First-principles data

InAlSb₂ (space group I-42d); r2SCAN+rVV10; energy of formation: -0.22 eV/atom
YRuGa₂ (space group Pnma); DFT-r2SCAN; energy of formation: -0.63 eV/atom
CaSn₂O₃ (space group Pnma); DFT-HSE06; energy of formation: -1.82 eV/atom
DyNi₃Be₂ (space group P6/mmm); DFT-r2SCAN; energy of formation: -0.47 eV/atom